Simulation summary

| compound | case | functional | remark | reaction enthalpy at 298 K [eV] |
|---|---|---|---|---|
| RhF6(g) + 3 Zn(C2H5)2(g) → Rh(s) + 3 ZnF2(g) + 3 C2H4(g) + 3 C2H6(g) | - | CCSD(T) with measured sublimation enthalpies | - | -11.38 |
| the reaction 5 TiCpCl3(g) + 63/2 SiH2I2(g) → Ti5Si3(s) + 5 CpH(g) + 21 SiHI3(g) + 15/2 SiCl2(g) + 37/2 H2(g) | - | ωB97M-V with measured sublimation enthalpies and rev-vdW-DF2's formation energy of the solid | this method missed its lab check | 12.20 |
| W(CO)6(g) + 18 HCHO(g) → W(s) + 6 C2H6(g) + 12 CO2(g) | - | ωB97M(2) with measured sublimation enthalpies | the same calculation in ωB97M-V missed its lab check | -24.00 |
| reaction Ru(dmbd)(CO)3(g) + 2 CH3CH2OH(g) → Ru(s) + 2 CH3CHO(g) + 2 CH3CCH(g) + 3 HCHO(g) | dmbd: 2,3-dimethylbutadiene | ωB97M(2) with measured sublimation enthalpies | the same calculation in ωB97M-V missed its lab check | 7.24 |